First-principles data

- orthorhombic ordered K$_{0.5}$Na$_{0.5}$BiHf$_{2}$O$_{6}$ [Pmm2, No. 25], biaxial ε$_{∥}$ = -1%, (100) plane: GGA-PBEsol hole conductivity effective mass (directional harmonic mean) 1.732 m0, avg. in-plane stress (+ = tension) -2.726 GPa
- Cu6AlGe [Pmm2], +2% biaxial strain in the (100) plane, other dimensions held: PBE+D3 DOS near E$_{F}$ (about ±0.2 eV) 0.277 states/eV per atom